First-principles data

According to HSEsol, orthorhombic Mg2Zn2STe3 (space group Pmm2) (uniaxial strain ∥ [100]: +1%) has a theoretical direct band gap of 2.027 eV.